AlN, vanadium atom occupying an Al lattice site, charge 0, spin 1, about C3v symmetry by HSE06 -> summed spin population Σρ(Al) 0.06 electrons, summed spin population Σρ(N) 0.09 electrons, summed spin population Σρ(V) 1.85 electrons